Q: What does r2SCAN+rVV10 give for the (101) surface of SrNdCuS3 in Pnma (remark: about 1.0 eV less on a face of like energy; 4f levels left out)?
A: The EA (semi-local DFT) is 4.34 eV and the IE (semilocal DFT) is 5.73 eV.

Q: What does r2SCAN give for tetragonal SrCu2SnSe4 in I-4, no. 82?
A: The magnetic moment per atom is 0.0 Bohr magnetons per atom.

Task: estimate the the study of a defect (r2SCAN, against HSE06's band edges) result for a Sb-for-S substitution (Sb_S) in trigonal MgZnSeS in P3m1, no. 156.
Answer: ΔE_f of the defect at midgap under optimal growth conditions for its formation 2.17 eV

Task: estimate the r2SCAN result for the (110) surface of ScMo2O6 in P42/mnm.
Answer: work function φ 4.5 eV

Task: estimate the r2SCAN+D4 result for tetragonal La2O2Te in I4/mmm, no. 139.
Answer: formation energy per atom -3.3 eV per atom

Q: What does r2SCAN+rVV10 give for tetragonal Ho5Co2Bi in I4/mcm, no. 140 (remark: 4f moments left out)?
A: The magnetic moment per atom is 0.0 Bohr magnetons per atom.

Q: What does PBEsol give for NiAs-type VP in P6_3/mmc, no. 194?
A: The bulk modulus K is 187 GPa.

Task: estimate the r2SCAN result for a rhombohedral HfNb2C2(01-15) slab in R-3m, no. 166.
Answer: surface energy 2.2 J/m2